Relaxed structures from a DFT study of the reaction O-H* + O-Ni(C5H5)* → (O)2Ni* + CpH (later ligand exchange; following O-H* + NiCp2 → O-Ni(C5H5)* + CpH; the grafted Ni is bonded to one O and one OH of the surface) on amorphous SiO2 with 4.1 OH per nm²

They can include metastable forms and reference structures, such as a clean host or a free molecule. Learned potentials proposed many of the starting structures, and made any amorphous part.

A slab (C5H16NiO60Si29, net moment 2 μB), relaxed in r2SCAN+rVV10 with the first 34 atoms held:
111
Lattice="12.0481 0 0 -0.1842 12.0409 0 0 0 25" pbc="T T F"
H 6.495 8.504 6
H 1.397 2.37 6.221
H 5.891 4.253 6.189
H 11.44 11.547 6.235
O 0.269 11.591 6.618
O 0.771 2.226 6.933
O 8.161 3.645 7.092
H 10.633 4.226 7.212
Si 6.606 3.958 7.436
Si 6.571 8.685 7.449
Si 0.771 0.764 7.654
O 7.192 10.182 7.744
H 2.94 4.14 7.884
Si 9.444 3.98 8.027
O 5.941 2.668 8.148
O 7.549 7.546 8.092
O 5.076 8.57 8.086
O 2.237 0.405 8.21
O 6.488 5.182 8.481
O 9.145 0.083 8.704
O 11.695 0.874 8.784
O 9.067 5.368 8.81
O 3.884 10.753 8.875
O 9.703 2.679 8.951
Si 7.654 6.183 8.968
Si 7.948 10.878 9.001
Si 3.326 0.06 9.347
Si 10.2 1.178 9.301
Si 4.285 9.267 9.312
O 8.806 9.659 9.647
O 2.968 8.441 9.835
O 6.863 11.426 10.101
O 5.329 9.28 10.562
O 2.308 11.819 10.685
Si 3.017 4.294 9.33
O 3.017 5.891 9.46
O 4.469 1.165 9.66
Si 5.366 2.514 9.665
O 4.386 3.747 9.991
O 1.811 3.591 10.157
O 7.336 6.409 10.545
Si 2.846 7.02 10.57
O 6.54 2.622 10.787
O 10.364 1.096 10.901
Si 9.192 9.479 11.22
O 1.4 6.78 11.269
O 10.676 10.004 11.511
O 11.741 3.273 11.561
O 4.126 7.03 11.582
Si 1.307 3.31 11.673
O 9.005 7.964 11.722
Si 7.108 11.499 11.706
O 9.055 3.189 11.752
Si 10.457 2.364 11.913
Si 4.959 8.404 11.909
O 7.987 0.866 12.012
Si 7.624 2.436 11.981
Si 7.662 7.085 11.972
Si 2.011 0.281 12.141
O 8.164 10.357 12.103
O 1.964 1.916 12.224
O 0.334 11.788 12.37
O 6.403 7.992 12.479
O 1.705 4.574 12.645
Si 1.174 6.12 12.74
O 5.858 11.369 12.727
Si 11.427 10.58 12.82
O 3.979 9.262 12.855
O 7.939 6.086 13.211
O 11.713 6.135 13.347
O 2.761 11.621 13.27
O 10.703 1.835 13.411
O 0.227 9.322 13.377
O 7.131 2.773 13.477
O 1.964 7.176 13.703
H 4.693 5.504 13.876
O 10.381 11.236 13.892
Si 3.37 10.277 13.96
H 4.158 2.919 14.397
Si 1.167 8.447 14.373
Si 5.929 11.364 14.38
Si 10.283 0.7 14.48
H 8.037 10.723 14.739
O 8.715 0.93 14.791
Si 8.176 6.559 14.767
O 6.18 0.823 14.935
Si 7.39 1.911 14.871
C 4.529 5.077 14.855
Si 11.247 6.515 14.884
O 9.727 7.008 14.88
O 2.291 9.486 14.885
O 7.142 10.399 14.891
O 4.571 10.708 14.935
H 7.193 8.633 15.039
C 4.23 3.71 15.129
O 7.175 7.691 15.28
O 0.158 7.732 15.427
O 11.178 0.812 15.822
H 8.341 4.473 15.783
O 11.325 5.212 15.846
O 7.864 5.327 15.789
H 0.138 4.841 16.049
O 7.442 2.902 16.091
Ni 6.091 4.27 16.07
C 4.58 5.774 16.093
H 4.826 6.817 16.221
H 10.914 1.46 16.478
C 4.118 3.554 16.533
H 3.945 2.626 17.055
C 4.346 4.831 17.131
H 4.354 5.043 18.19

A slab (C5H16NiO60Si29, net moment 2 μB), relaxed in r2SCAN+rVV10 with the first 34 atoms held:
111
Lattice="12.0481 0 0 -0.1842 12.0409 0 0 0 25" pbc="T T F"
H 6.495 8.504 6
H 1.397 2.37 6.221
H 5.891 4.253 6.189
H 11.44 11.547 6.235
O 0.269 11.591 6.618
O 0.771 2.226 6.933
O 8.161 3.645 7.092
H 10.633 4.226 7.212
Si 6.606 3.958 7.436
Si 6.571 8.685 7.449
Si 0.771 0.764 7.654
O 7.192 10.182 7.744
H 2.94 4.14 7.884
Si 9.444 3.98 8.027
O 5.941 2.668 8.148
O 7.549 7.546 8.092
O 5.076 8.57 8.086
O 2.237 0.405 8.21
O 6.488 5.182 8.481
O 9.145 0.083 8.704
O 11.695 0.874 8.784
O 9.067 5.368 8.81
O 3.884 10.753 8.875
O 9.703 2.679 8.951
Si 7.654 6.183 8.968
Si 7.948 10.878 9.001
Si 3.326 0.06 9.347
Si 10.2 1.178 9.301
Si 4.285 9.267 9.312
O 8.806 9.659 9.647
O 2.968 8.441 9.835
O 6.863 11.426 10.101
O 5.329 9.28 10.562
O 2.308 11.819 10.685
Si 3.017 4.296 9.331
O 3.011 5.891 9.468
O 4.468 1.166 9.66
Si 5.365 2.514 9.665
O 4.388 3.749 9.989
O 1.813 3.586 10.154
O 7.335 6.407 10.545
Si 2.842 7.022 10.577
O 6.537 2.621 10.79
O 10.368 1.099 10.9
Si 9.192 9.478 11.219
O 1.4 6.787 11.285
O 10.677 10.001 11.509
O 11.742 3.283 11.554
O 4.124 7.035 11.588
O 9.055 3.195 11.74
Si 1.308 3.313 11.671
O 9.005 7.962 11.719
Si 7.112 11.502 11.705
Si 10.459 2.373 11.905
Si 4.96 8.406 11.911
O 7.997 0.867 12.005
Si 7.629 2.437 11.977
Si 7.662 7.085 11.971
Si 2.009 0.283 12.14
O 8.163 10.356 12.103
O 1.961 1.918 12.223
O 0.331 11.791 12.368
O 6.404 7.992 12.48
O 1.71 4.574 12.641
O 5.864 11.381 12.731
Si 1.175 6.115 12.753
Si 11.43 10.579 12.816
O 3.987 9.269 12.862
O 7.94 6.087 13.212
O 2.759 11.624 13.269
O 10.703 1.846 13.403
O 11.708 6.126 13.351
O 0.239 9.325 13.369
O 7.147 2.768 13.477
O 1.958 7.175 13.72
O 10.378 11.229 13.887
H 4.759 5.711 14.014
Si 3.375 10.286 13.963
H 4.204 3.094 14.289
Si 1.171 8.456 14.377
Si 5.937 11.372 14.385
Si 10.306 0.699 14.468
H 8.041 10.718 14.741
O 8.74 0.926 14.795
Si 8.187 6.572 14.761
O 6.203 0.828 14.949
Si 7.419 1.91 14.871
C 4.584 5.197 14.948
Si 11.247 6.541 14.872
O 9.731 7.061 14.851
O 2.297 9.493 14.889
O 7.144 10.398 14.892
O 4.573 10.726 14.937
H 7.187 8.63 15.047
C 4.277 3.812 15.092
O 7.173 7.687 15.288
O 0.145 7.763 15.431
H 8.359 4.464 15.745
O 11.243 0.801 15.781
O 11.414 5.212 15.792
O 7.92 5.338 15.796
O 7.483 2.915 16.081
Ni 6.132 4.278 16.092
C 4.633 5.776 16.245
H 11.257 1.635 16.255
C 4.151 3.528 16.475
H 4.881 6.802 16.469
H 11.562 5.343 16.731
H 3.968 2.557 16.907
C 4.384 4.742 17.19
H 4.388 4.853 18.264

A slab (C5H16NiO60Si29, net moment 2 μB), relaxed in r2SCAN+rVV10 with the first 34 atoms held:
111
Lattice="12.0481 0 0 -0.1842 12.0409 0 0 0 25" pbc="T T F"
H 6.495 8.504 6
H 1.397 2.37 6.221
H 5.891 4.253 6.189
H 11.44 11.547 6.235
O 0.269 11.591 6.618
O 0.771 2.226 6.933
O 8.161 3.645 7.092
H 10.633 4.226 7.212
Si 6.606 3.958 7.436
Si 6.571 8.685 7.449
Si 0.771 0.764 7.654
O 7.192 10.182 7.744
H 2.94 4.14 7.884
Si 9.444 3.98 8.027
O 5.941 2.668 8.148
O 7.549 7.546 8.092
O 5.076 8.57 8.086
O 2.237 0.405 8.21
O 6.488 5.182 8.481
O 9.145 0.083 8.704
O 11.695 0.874 8.784
O 9.067 5.368 8.81
O 3.884 10.753 8.875
O 9.703 2.679 8.951
Si 7.654 6.183 8.968
Si 7.948 10.878 9.001
Si 3.326 0.06 9.347
Si 10.2 1.178 9.301
Si 4.285 9.267 9.312
O 8.806 9.659 9.647
O 2.968 8.441 9.835
O 6.863 11.426 10.101
O 5.329 9.28 10.562
O 2.308 11.819 10.685
Si 3.023 4.295 9.33
O 3.023 5.892 9.458
O 4.469 1.165 9.66
Si 5.368 2.512 9.667
O 4.392 3.748 9.991
O 1.818 3.591 10.157
O 7.334 6.406 10.544
Si 2.847 7.019 10.569
O 6.541 2.617 10.792
O 10.368 1.098 10.9
Si 9.189 9.477 11.22
O 1.4 6.776 11.265
O 11.742 3.281 11.548
O 10.671 10.005 11.517
O 4.125 7.031 11.584
Si 1.308 3.311 11.671
O 9.004 7.961 11.718
Si 7.108 11.501 11.704
O 9.056 3.19 11.752
Si 10.462 2.37 11.907
Si 4.959 8.404 11.909
O 7.996 0.863 12.01
Si 7.627 2.433 11.986
Si 7.661 7.083 11.971
Si 2.008 0.279 12.142
O 8.157 10.353 12.104
O 1.957 1.914 12.223
O 0.332 11.784 12.375
O 6.403 7.991 12.478
O 1.703 4.573 12.647
Si 1.173 6.12 12.738
O 5.856 11.379 12.724
Si 11.419 10.582 12.827
O 3.982 9.263 12.859
O 7.938 6.088 13.213
O 11.711 6.133 13.343
O 2.759 11.619 13.27
O 10.722 1.846 13.403
O 0.214 9.324 13.393
O 7.14 2.764 13.483
O 1.961 7.181 13.696
H 4.717 5.587 13.945
O 10.366 11.243 13.892
Si 3.37 10.276 13.962
H 4.167 2.991 14.393
Si 1.163 8.443 14.377
Si 5.932 11.365 14.378
Si 10.294 0.722 14.474
H 8.037 10.666 14.622
O 8.728 0.922 14.797
Si 8.18 6.577 14.764
O 9.719 7.081 14.849
O 6.193 0.818 14.945
Si 7.404 1.908 14.882
C 4.56 5.132 14.913
Si 11.222 6.526 14.869
O 2.288 9.485 14.886
O 7.147 10.391 14.87
O 4.572 10.712 14.935
H 7.167 8.629 15.04
C 4.252 3.759 15.148
O 7.156 7.686 15.282
O 0.157 7.719 15.428
O 11.233 0.978 15.768
H 8.426 4.515 15.797
O 11.211 5.219 15.823
O 7.909 5.341 15.794
H 11.972 4.637 15.869
O 7.456 2.899 16.1
Ni 6.132 4.278 16.08
C 4.633 5.789 16.171
H 4.889 6.825 16.327
C 4.156 3.561 16.548
H 10.978 0.597 16.609
H 3.984 2.619 17.044
C 4.405 4.816 17.182
H 4.43 4.993 18.247

A slab (C5H16NiO60Si29, net moment 2 μB), relaxed in r2SCAN+rVV10 with the first 34 atoms held:
111
Lattice="12.0481 0 0 -0.1842 12.0409 0 0 0 25" pbc="T T F"
H 6.495 8.504 6
H 1.397 2.37 6.221
H 5.891 4.253 6.189
H 11.44 11.547 6.236
O 0.269 11.59 6.618
O 0.771 2.226 6.933
O 8.161 3.645 7.092
H 10.634 4.226 7.212
Si 6.606 3.958 7.436
Si 6.571 8.685 7.449
Si 0.771 0.764 7.654
O 7.192 10.182 7.744
H 2.94 4.14 7.884
Si 9.444 3.98 8.027
O 5.941 2.668 8.148
O 7.549 7.546 8.092
O 5.076 8.57 8.086
O 2.237 0.405 8.21
O 6.488 5.182 8.481
O 9.145 0.083 8.704
O 11.695 0.874 8.784
O 9.067 5.368 8.81
O 3.884 10.753 8.875
O 9.703 2.679 8.951
Si 7.654 6.183 8.968
Si 7.948 10.878 9
Si 3.326 0.06 9.346
Si 10.2 1.178 9.301
Si 4.285 9.267 9.312
O 8.806 9.659 9.647
O 2.968 8.441 9.835
O 6.863 11.426 10.101
O 5.329 9.28 10.562
O 2.308 11.819 10.685
Si 3.017 4.294 9.33
O 3.017 5.891 9.46
O 4.469 1.165 9.66
Si 5.366 2.514 9.665
O 4.386 3.747 9.991
O 1.811 3.591 10.157
O 7.337 6.409 10.544
Si 2.846 7.02 10.571
O 6.539 2.623 10.788
O 10.365 1.097 10.901
Si 9.191 9.479 11.22
O 1.401 6.781 11.27
O 10.676 10.004 11.51
O 11.741 3.274 11.562
O 4.127 7.03 11.583
Si 1.307 3.311 11.673
O 9.005 7.964 11.722
Si 7.108 11.499 11.705
O 9.055 3.189 11.752
Si 10.457 2.364 11.913
Si 4.959 8.404 11.909
O 7.988 0.866 12.011
Si 7.624 2.436 11.982
Si 7.662 7.085 11.972
Si 2.011 0.281 12.141
O 8.164 10.357 12.103
O 1.964 1.917 12.224
O 0.334 11.788 12.369
O 6.403 7.992 12.48
O 1.706 4.574 12.645
Si 1.174 6.12 12.741
O 5.859 11.37 12.727
Si 11.428 10.58 12.819
O 3.98 9.263 12.856
O 7.938 6.085 13.211
O 11.714 6.135 13.348
O 2.761 11.621 13.269
O 10.703 1.835 13.411
O 0.229 9.321 13.375
O 7.131 2.772 13.477
O 1.964 7.176 13.705
H 4.691 5.558 13.922
O 10.382 11.235 13.891
Si 3.37 10.278 13.96
H 4.155 2.962 14.383
Si 1.167 8.447 14.373
Si 5.93 11.364 14.381
Si 10.284 0.698 14.48
H 8.037 10.722 14.742
O 8.717 0.928 14.79
Si 8.176 6.559 14.767
O 6.181 0.823 14.937
Si 7.392 1.91 14.871
C 4.53 5.108 14.891
Si 11.247 6.517 14.884
O 9.727 7.009 14.879
O 2.291 9.487 14.885
O 7.141 10.398 14.892
O 4.571 10.709 14.935
H 7.192 8.631 15.04
C 4.231 3.734 15.134
O 7.174 7.689 15.282
O 0.158 7.734 15.427
O 11.182 0.809 15.82
H 8.344 4.472 15.781
O 11.326 5.215 15.849
O 7.868 5.326 15.791
O 7.448 2.901 16.091
Ni 6.096 4.268 16.079
H 0.141 4.854 16.063
C 4.59 5.773 16.146
H 4.838 6.812 16.297
H 10.926 1.464 16.472
C 4.123 3.545 16.534
H 3.95 2.605 17.034
C 4.357 4.806 17.161
H 4.371 4.992 18.225

A slab (C5H16NiO60Si29, net moment 2 μB), relaxed in r2SCAN+rVV10 with the first 34 atoms held:
111
Lattice="12.0481 0 0 -0.1842 12.0409 0 0 0 25" pbc="T T F"
H 6.495 8.504 6
H 1.397 2.37 6.221
H 5.891 4.253 6.189
H 11.44 11.547 6.236
O 0.269 11.59 6.618
O 0.771 2.226 6.933
O 8.161 3.645 7.092
H 10.634 4.226 7.212
Si 6.606 3.958 7.436
Si 6.571 8.685 7.449
Si 0.771 0.764 7.654
O 7.192 10.182 7.744
H 2.94 4.14 7.884
Si 9.444 3.98 8.027
O 5.941 2.668 8.148
O 7.549 7.546 8.092
O 5.076 8.57 8.086
O 2.237 0.405 8.21
O 6.488 5.182 8.481
O 9.145 0.083 8.704
O 11.695 0.874 8.784
O 9.067 5.368 8.81
O 3.884 10.753 8.875
O 9.703 2.679 8.951
Si 7.654 6.183 8.968
Si 7.948 10.878 9
Si 3.326 0.06 9.346
Si 10.2 1.178 9.301
Si 4.285 9.267 9.312
O 8.806 9.659 9.647
O 2.968 8.441 9.835
O 6.863 11.426 10.101
O 5.329 9.28 10.562
O 2.308 11.819 10.685
Si 3.017 4.294 9.33
O 3.017 5.891 9.46
O 4.469 1.165 9.66
Si 5.366 2.514 9.665
O 4.386 3.747 9.991
O 1.811 3.591 10.156
O 7.337 6.409 10.544
Si 2.846 7.02 10.571
O 6.539 2.622 10.788
O 10.365 1.096 10.901
Si 9.191 9.479 11.22
O 1.4 6.781 11.27
O 10.675 10.005 11.511
O 11.741 3.274 11.561
O 4.126 7.03 11.583
Si 1.307 3.311 11.673
O 9.005 7.964 11.723
Si 7.108 11.499 11.705
O 9.055 3.189 11.751
Si 10.457 2.365 11.913
Si 4.959 8.404 11.909
O 7.988 0.865 12.012
Si 7.624 2.436 11.982
Si 7.662 7.084 11.973
Si 2.011 0.281 12.141
O 8.163 10.357 12.103
O 1.964 1.917 12.223
O 0.333 11.789 12.37
O 6.403 7.991 12.48
O 1.705 4.575 12.644
Si 1.174 6.12 12.741
O 5.858 11.37 12.726
Si 11.427 10.581 12.819
O 3.979 9.262 12.856
O 7.939 6.085 13.211
O 11.713 6.135 13.348
O 2.761 11.621 13.269
O 10.704 1.836 13.411
O 0.226 9.323 13.377
O 7.132 2.773 13.477
O 1.963 7.177 13.704
H 4.717 5.585 13.904
O 10.379 11.236 13.891
Si 3.37 10.278 13.96
H 4.171 2.984 14.32
Si 1.166 8.448 14.373
Si 5.93 11.363 14.38
Si 10.284 0.7 14.48
H 8.039 10.715 14.726
O 8.718 0.933 14.794
Si 8.175 6.556 14.768
O 6.181 0.822 14.935
Si 7.391 1.911 14.871
C 4.539 5.123 14.864
Si 11.249 6.514 14.886
O 9.727 7.001 14.883
O 2.291 9.487 14.885
O 7.143 10.398 14.888
O 4.572 10.709 14.934
H 7.192 8.631 15.038
C 4.235 3.747 15.083
O 7.175 7.689 15.282
O 0.157 7.734 15.427
O 11.185 0.808 15.819
H 8.332 4.468 15.785
O 11.336 5.213 15.85
O 7.86 5.325 15.79
O 7.438 2.903 16.091
Ni 6.085 4.269 16.067
H 0.153 4.864 16.072
C 4.575 5.773 16.128
H 4.819 6.81 16.297
H 10.941 1.471 16.466
C 4.105 3.539 16.478
H 3.924 2.592 16.963
C 4.326 4.792 17.127
H 4.319 4.963 18.193

A slab (C5H16NiO60Si29), relaxed in r2SCAN+rVV10 with the first 34 atoms held:
111
Lattice="12.0481 0 0 -0.1842 12.0409 0 0 0 25" pbc="T T F"
H 6.495 8.504 6
H 1.397 2.37 6.221
H 5.891 4.253 6.189
H 11.44 11.547 6.236
O 0.269 11.59 6.618
O 0.771 2.226 6.933
O 8.161 3.645 7.092
H 10.634 4.226 7.212
Si 6.606 3.958 7.436
Si 6.571 8.685 7.449
Si 0.771 0.764 7.654
O 7.192 10.182 7.744
H 2.94 4.14 7.884
Si 9.444 3.98 8.027
O 5.941 2.668 8.148
O 7.549 7.546 8.092
O 5.076 8.57 8.086
O 2.237 0.405 8.21
O 6.488 5.182 8.481
O 9.145 0.083 8.704
O 11.695 0.874 8.784
O 9.067 5.368 8.81
O 3.884 10.753 8.875
O 9.703 2.679 8.951
Si 7.654 6.183 8.968
Si 7.948 10.878 9
Si 3.326 0.06 9.346
Si 10.2 1.178 9.301
Si 4.285 9.267 9.312
O 8.806 9.659 9.647
O 2.968 8.441 9.835
O 6.863 11.426 10.101
O 5.329 9.28 10.562
O 2.308 11.819 10.685
Si 3.017 4.294 9.331
O 3.017 5.891 9.462
O 4.47 1.165 9.66
Si 5.366 2.514 9.666
O 4.386 3.746 9.99
O 1.81 3.592 10.157
O 7.334 6.41 10.544
Si 2.846 7.02 10.572
O 6.54 2.623 10.789
O 10.367 1.096 10.9
Si 9.191 9.479 11.219
O 1.401 6.782 11.272
O 10.676 10.002 11.509
O 11.741 3.274 11.564
O 4.125 7.033 11.586
Si 1.307 3.311 11.674
O 9.004 7.964 11.722
Si 7.109 11.501 11.706
O 9.056 3.19 11.752
Si 10.458 2.363 11.914
Si 4.959 8.405 11.91
O 7.991 0.866 12.007
Si 7.626 2.436 11.982
Si 7.66 7.086 11.97
Si 2.01 0.282 12.14
O 8.164 10.357 12.104
O 1.963 1.917 12.223
O 0.334 11.788 12.367
O 6.403 7.993 12.481
O 1.706 4.574 12.646
Si 1.175 6.12 12.742
O 5.861 11.375 12.73
Si 11.43 10.578 12.817
O 3.982 9.265 12.859
O 7.937 6.085 13.208
O 11.713 6.135 13.349
O 2.759 11.621 13.27
O 10.703 1.832 13.412
O 0.231 9.319 13.372
O 7.137 2.77 13.479
O 1.964 7.174 13.707
O 10.384 11.231 13.89
Si 3.37 10.28 13.962
H 4.583 5.677 14.072
H 4.202 3.033 14.39
Si 1.168 8.448 14.373
Si 5.929 11.369 14.385
Si 10.284 0.694 14.48
H 8.031 10.712 14.743
O 8.715 0.918 14.787
Si 8.176 6.559 14.76
O 6.183 0.827 14.943
Si 7.398 1.911 14.874
Si 11.245 6.519 14.884
O 9.724 7.011 14.878
O 2.291 9.486 14.886
O 7.134 10.393 14.895
O 4.568 10.716 14.937
C 4.515 5.146 15.01
H 7.174 8.619 15.047
C 4.312 3.766 15.175
O 7.167 7.675 15.287
O 0.156 7.735 15.426
O 11.179 0.807 15.821
H 8.414 4.489 15.795
O 11.312 5.217 15.849
O 7.886 5.312 15.782
O 7.482 2.89 16.104
Ni 6.193 4.295 16.065
H 0.122 4.845 16.066
C 4.68 5.725 16.315
H 10.904 1.441 16.486
H 4.906 6.762 16.51
C 4.355 3.481 16.586
H 4.278 2.498 17.026
C 4.519 4.705 17.288
H 4.584 4.825 18.358

A slab (C5H16NiO60Si29, net moment 2 μB), relaxed in r2SCAN+rVV10 with the first 34 atoms held:
111
Lattice="12.0481 0 0 -0.1842 12.0409 0 0 0 25" pbc="T T F"
H 6.495 8.504 6
H 1.397 2.37 6.221
H 5.891 4.253 6.189
H 11.44 11.547 6.236
O 0.269 11.59 6.618
O 0.771 2.226 6.933
O 8.161 3.645 7.092
H 10.634 4.226 7.212
Si 6.606 3.958 7.436
Si 6.571 8.685 7.449
Si 0.771 0.764 7.654
O 7.192 10.182 7.744
H 2.94 4.14 7.884
Si 9.444 3.98 8.027
O 5.941 2.668 8.148
O 7.549 7.546 8.092
O 5.076 8.57 8.086
O 2.237 0.405 8.21
O 6.488 5.182 8.481
O 9.145 0.083 8.704
O 11.695 0.874 8.784
O 9.067 5.368 8.81
O 3.884 10.753 8.875
O 9.703 2.679 8.951
Si 7.654 6.183 8.968
Si 7.948 10.878 9
Si 3.326 0.06 9.346
Si 10.2 1.178 9.301
Si 4.285 9.267 9.312
O 8.806 9.659 9.647
O 2.968 8.441 9.835
O 6.863 11.426 10.101
O 5.329 9.28 10.562
O 2.308 11.819 10.685
Si 3.017 4.295 9.33
O 3.017 5.891 9.46
O 4.469 1.165 9.66
Si 5.366 2.514 9.666
O 4.385 3.746 9.991
O 1.81 3.592 10.157
O 7.336 6.409 10.544
Si 2.846 7.02 10.571
O 6.539 2.623 10.788
O 10.365 1.097 10.901
Si 9.191 9.479 11.219
O 1.401 6.781 11.271
O 10.676 10.003 11.51
O 11.741 3.274 11.562
O 4.126 7.031 11.584
Si 1.307 3.311 11.674
O 9.005 7.964 11.722
Si 7.109 11.5 11.705
O 9.055 3.189 11.753
Si 10.457 2.364 11.914
Si 4.959 8.404 11.909
O 7.988 0.866 12.009
Si 7.624 2.436 11.982
Si 7.662 7.085 11.972
Si 2.011 0.281 12.141
O 8.164 10.357 12.103
O 1.964 1.917 12.223
O 0.334 11.789 12.368
O 6.403 7.992 12.48
O 1.705 4.574 12.646
Si 1.174 6.12 12.742
O 5.859 11.37 12.728
Si 11.429 10.579 12.817
O 3.98 9.263 12.857
O 7.937 6.085 13.211
O 11.713 6.136 13.348
O 2.76 11.621 13.27
O 10.704 1.833 13.411
O 0.231 9.321 13.372
O 7.132 2.77 13.478
O 1.964 7.175 13.706
O 10.384 11.232 13.891
H 4.708 5.657 13.984
Si 3.37 10.278 13.961
H 4.178 3.039 14.306
Si 1.168 8.448 14.373
Si 5.93 11.364 14.382
Si 10.285 0.696 14.479
H 8.035 10.714 14.738
O 8.717 0.923 14.788
Si 8.175 6.558 14.766
O 6.182 0.822 14.938
Si 7.395 1.908 14.871
C 4.541 5.157 14.927
Si 11.244 6.52 14.883
O 9.724 7.015 14.875
O 2.291 9.487 14.885
O 7.139 10.395 14.892
O 4.57 10.711 14.935
H 7.184 8.625 15.043
C 4.247 3.772 15.096
O 7.169 7.682 15.284
O 0.157 7.736 15.426
O 11.181 0.807 15.821
H 8.353 4.47 15.778
O 11.32 5.219 15.849
O 7.874 5.323 15.789
O 7.455 2.898 16.091
Ni 6.104 4.266 16.082
H 0.134 4.863 16.073
C 4.592 5.757 16.214
H 4.833 6.788 16.42
H 10.926 1.465 16.47
C 4.129 3.51 16.484
H 3.958 2.544 16.934
C 4.354 4.738 17.177
H 4.361 4.867 18.249

A slab (H10NiO60Si29), relaxed in r2SCAN+rVV10 with the first 34 atoms held:
100
Lattice="12.0481 0 0 -0.1842 12.0409 0 0 0 25" pbc="T T F"
H 6.495 8.504 6
H 1.397 2.37 6.221
H 5.891 4.253 6.189
H 11.44 11.547 6.236
O 0.269 11.59 6.618
O 0.771 2.226 6.933
O 8.161 3.645 7.092
H 10.634 4.226 7.212
Si 6.606 3.958 7.436
Si 6.571 8.685 7.449
Si 0.771 0.764 7.654
O 7.192 10.182 7.744
H 2.94 4.14 7.884
Si 9.444 3.98 8.027
O 5.941 2.668 8.148
O 7.549 7.546 8.092
O 5.076 8.57 8.086
O 2.237 0.405 8.21
O 6.488 5.182 8.481
O 9.145 0.083 8.704
O 11.695 0.874 8.784
O 9.067 5.368 8.81
O 3.884 10.753 8.875
O 9.703 2.679 8.951
Si 7.654 6.183 8.968
Si 7.948 10.878 9
Si 3.326 0.06 9.346
Si 10.2 1.178 9.301
Si 4.285 9.267 9.312
O 8.806 9.659 9.647
O 2.968 8.441 9.835
O 6.863 11.426 10.101
O 5.329 9.28 10.562
O 2.308 11.819 10.685
Si 3.01 4.31 9.329
O 3.014 5.903 9.461
O 4.469 1.167 9.66
Si 5.347 2.522 9.651
O 4.38 3.756 9.985
O 1.81 3.606 10.157
O 7.342 6.355 10.562
Si 2.833 7.026 10.581
O 6.541 2.647 10.754
O 10.35 1.092 10.901
Si 9.182 9.466 11.227
O 1.392 6.787 11.279
O 11.744 3.281 11.538
O 10.672 9.966 11.529
O 4.112 7.043 11.592
O 9.074 3.212 11.688
Si 1.31 3.331 11.677
O 8.971 7.948 11.716
Si 7.104 11.503 11.706
Si 10.472 2.373 11.893
Si 7.653 2.459 11.898
Si 4.949 8.409 11.916
O 7.957 0.891 12.024
Si 7.642 7.059 11.984
Si 1.997 0.292 12.133
O 8.164 10.369 12.102
O 1.953 1.927 12.212
O 0.315 11.8 12.328
O 6.393 7.974 12.466
O 1.684 4.591 12.651
O 5.855 11.4 12.729
Si 1.17 6.145 12.766
Si 11.453 10.565 12.812
O 4.009 9.298 12.871
O 7.922 6.113 13.306
O 2.739 11.633 13.262
O 10.673 1.86 13.398
O 7.205 2.869 13.424
O 11.715 6.201 13.368
O 0.305 9.342 13.353
O 2 7.193 13.703
O 10.421 11.231 13.891
Si 3.378 10.312 13.966
Si 1.22 8.467 14.382
Si 5.912 11.444 14.381
Si 10.335 0.693 14.464
Ni 7.717 4.412 14.522
O 9.778 7.518 14.627
O 8.74 0.864 14.759
Si 7.477 1.904 14.833
Si 8.288 6.899 14.815
O 6.196 0.929 14.889
Si 11.172 6.709 14.85
O 2.333 9.507 14.904
O 7.145 10.548 14.942
O 4.56 10.804 14.936
H 8.007 10.98 14.938
H 7.22 8.921 15.077
O 7.179 7.954 15.214
O 0.208 7.788 15.439
O 8.298 5.604 15.742
O 11.235 0.832 15.788
O 7.637 3.105 15.831
O 11.009 5.451 15.835
H 10.078 5.264 16.071
H 11.224 1.652 16.287
